r2SCAN+rVV10 predicts that Al3CO2 (space group P3) (no spin) has a density of 3.36 g/cm³, a cohesive energy of 5.94 eV/atom and a states at Fermi level of 0.064 per eV per atom.

r2SCAN+rVV10 predicts that AlMoO7P (space group P21/c) has a density of 3.39 g/cm³, an energy above competing phases of 86 meV/atom and a cohesive energy of 5.81 eV/atom.